Computed values

* Ba4GaSbO8 (space group Cmmm): r2SCAN meta-GGA E(VB) − E(VB−1) 0.00 eV
* triclinic C₉H₁₄Cl₄ (space group No. 2): r2SCAN+rVV10 E(VB) − E(VB−1) 0.01 eV
* cubic ordered Cs₀.₂₅Na₀.₇₅HgF₃ (space group No. 204): r2SCAN meta-GGA E(VB) − E(VB−1) 0.00 eV
* Ba3WO6 (space group C2/m): r2SCAN meta-GGA E(VB) − E(VB−1) 0.18 eV
* Ge2Br3F (space group C2/m): r2SCAN+rVV10 E(VB) − E(VB−1) 0.00 eV
* trigonal Sr₂Zn₂O₂TeS (space group No. 156): r2SCAN meta-GGA E(VB) − E(VB−1) 0.00 eV
* X1-holmium oxyorthosilicate: r2SCAN meta-GGA E(VB) − E(VB−1) 0.00 eV
* La3(TeO6)(BO3) (space group P63): r2SCAN meta-GGA E(VB) − E(VB−1) 0.00 eV
* monoclinic Li₄BiGaO₆ (space group No. 5): r2SCAN meta-GGA E(VB) − E(VB−1) 0.00 eV
* HfW2O8 (space group P-3m1): r2SCAN+rVV10 E(VB) − E(VB−1) 0.00 eV
* monoclinic BaLa₂F₈ (space group No. 12): r2SCAN meta-GGA E(VB) − E(VB−1) 0.23 eV
* triclinic C₂₈H₂₀Cl₆N₄ (space group No. 2): r2SCAN+rVV10 E(VB) − E(VB−1) 0.67 eV